the reaction H2O* → OH* + H* on Ru(0001) precovered with 2.5 acac per nm², 1.59 nm² cell, acac: acetylacetonate | rev-vdW-DF2 (remark: this method missed its lab check on clean surfaces' barriers; the clean surface's cell may differ in width) | TS energy shift, covered minus clean surface, gas-referenced: -0.24 eV
dissociation of adsorbed Ir(hfac)(CO)2 into adsorbed Ir(hfac)(CO) and adsorbed CO on Ir(211) carrying 4.4 preadsorbed Al atoms per nm², 1.82 nm² cell, hfac: hexafluoroacetylacetonate | optB88-vdW//rev-vdW-DF2 (remark: the same calculation in rev-vdW-DF2 missed its lab check on clean surfaces' barriers; the clean surface's value is doubtful) | TS energy shift, covered minus clean surface, gas-referenced: -1.22 eV
reaction Rh(acac)(cod)* + O* → Rh(cyclo[CH2CH2CHCHCH2CHCHCH])(acac)* + OH* on Rh(111) precovered with 7.6 O per nm², 1.57 nm² cell, acac: acetylacetonate, cod: 1,5-cyclooctadiene | r2SCAN+rVV10//rev-vdW-DF2 (remark: the same calculation in rev-vdW-DF2 missed its lab check on clean surfaces' barriers; the layer has a lower arrangement that the search missed; the layer rearranges into a higher form than its reference, and a lower one may exist; the search may have missed a lower arrangement of the layer; the slab's lower magnetic state isn't used; the clean surface's cell may differ in width; it binds differently on the clean surface) | TS energy shift, covered minus clean surface, gas-referenced: 2.15 eV